First-principles data

compound; symmetry; case; method; remark; result
ordered Sr0.5Ca1.5MnO4; #99; -; r2SCAN+U and HSE06; -; "elastic modulus c11 299 GPa; elastic modulus c12 73.9 GPa; elastic modulus c13 85.5 GPa; elastic modulus c33 286 GPa; elastic modulus c44 83.7 GPa; elastic modulus c66 93.4 GPa"
SmNiIn; P-62m; -; DFT-r2SCAN; without LO-TO splitting; top zone-centre optical mode 193 1/cm
SrSi6N8; Imm2; electrons; HSE06 + SOC; -; "thermoelectric power at 900 K and a carrier density of 1e+18 cm⁻³ -683 uV/K; thermoelectric power at 900 K and a carrier density of 1e+19 cm⁻³ -485 uV/K; thermoelectric power at 900 K and a carrier density of 1e+20 cm⁻³ -288 uV/K; thermoelectric power at 900 K and a carrier density of 1e+21 cm⁻³ -106 uV/K"
Y3MgAlS7; #173; for T = 600 K; DFT-r2SCAN; -; "κph 1.1 W/(m K); isotopically pure κph 1.1 W/(m K); lattice thermal conductivity of a polycrystal with 100 nm grains 0.99 W/(m K); phonon thermal diffusivity Dph 0.59 mm²/s; isochoric volumetric heat capacity 1.92 MJ/(m³ K); heat-capacity-weighted relative anharmonic linewidth (% of phonon frequency) 4.2"